Computed values

At the LAK with a full core hole on r2SCAN geometries level, an O atom (neighbours Ga at 1.82 Å (which has 4 O), In at 2.04 Å (5 O), In at 2.26 Å (4 O); 3.21 Å from the defect) at an O vacancy (charge 0; the missing O was bonded to 2 In and 1 Ga; nearest metals In at 1.9 Å, In at 2.0 Å, Ga at 2.9 Å, Zn at 3.9 Å and Zn at 4.0 Å) in amorphous InGaZnO4 of low density (5.53 g/cm³) (1 eV broadening, energy scale calibrated to ZnO's measured peak) (remark: not checked against measurements; a learned potential made the glass) shows an O K-edge XANES peak cross-section (only peak) of 0.85 Mb.